{"compound": "K2ReN3", "space_group": "Cmcm", "method": "DFT-r2SCAN", "electron mass (along c) [m_e]": 0.18, "electron mass (along b) [m_e]": 1.6, "electron mass (along a) [m_e]": 29}
{"compound": "Mn2Cu3Ge", "space_group": "P63/mmc", "method": "DFT-r2SCAN", "formation energy [eV/atom]": -0.1}